{"compound": "tiemannite (HgSe)", "system": "electrons in the conduction band", "method": "HSE06+SOC", "thermoelectric power (TEP) at 600 K with doping of 1e+18 per cubic centimetre [μV K⁻¹]": -66, "thermoelectric power (TEP) at 600 K with doping of 1e+19 per cubic centimetre [μV K⁻¹]": -78}